DFT results

r²SCAN run on wurtzite AlN [P6_3mc], Zr–N defect pair (Zr_Al–N_i), in the q = -2 charge state (remark: such values missed their lab check) finished: N 1s binding-energy shift from the defect-free crystal in the initial-state approximation (average of 2 atoms 3.4 Å from the defect center) = -1.44 eV
r²SCAN run on hexagonal BN, C–N defect pair (C_B–N_B), at the experimental lattice parameters, charge state -1 (remark: such values missed their lab check) finished: ΔE_B(N 1s) w.r.t. perfect bulk (initial-state approx., 1 atom, 3.5 Å from defect center) = -1.06 eV, ΔE_B(N 1s) w.r.t. perfect bulk (initial-state approx., 1 atom, 4.0 Å from defect center) = -1.06 eV